Calculated properties

| formula | symmetry | system | theory | remark | surface energy [J/m2] |
|---|---|---|---|---|---|
| MnAuZn2 | I-4m2, tetragonal | (100) facet, 6.0 Å thick | HSE12s | doubtful: it includes the strain energy of another functional's geometry | 0.99 |
| W8Ru | I4/mmm, tetragonal | (100) facet, 9.4 Å thick | DFT-LDA | doubtful: it includes the strain energy of another functional's geometry | 4.46 |
| WRu3CoSi5 | P4mm, tetragonal | (110) facet, 6.2 Å thick | PET-OMat-S (machine-learned potential) | - | 1.33 |
| Ti3MoCo2Si3 | Amm2, orthorhombic | (010) facet, 10.7 Å thick | SevenNet-l3i5 (machine-learned potential) | - | 2.23 |
| ScBi2S4Cl | C2/m, monoclinic | (010) facet, 9.8 Å thick | HSE | - | 0.60 |
| SrMg2SnSi | I4mm | (100) surface, 6.9 Å film | GGA-PBEsol | - | 0.90 |
| Zn3SSe2 | I-4m2, tetragonal | (100) facet, 7.8 Å thick | r²SCAN+D4 | doubtful: it includes the strain energy of another functional's geometry | 0.54 |
| HfNb2WN4 | P-6m2, hexagonal | (11-20) facet, 7.4 Å thick | HSE | doubtful: it includes the strain energy of another functional's geometry | 2.22 |
| MgNiSi | Pnma, orthorhombic | (010) facet, 11.9 Å thick | r²SCAN | - | 1.53 |
| CaPd4In2 | P4_2/mnm, tetragonal | (100) facet, 3.9 Å thick | GGA-PBEsol | - | 1.34 |
| PtCu3Zn | C2/m, monoclinic | (001) facet, 16.5 Å thick | r²SCAN | - | 1.44 |
| NiCuAl2 | P4/mmm, tetragonal | (110) facet, 6.1 Å thick | GGA-PBEsol | - | 1.49 |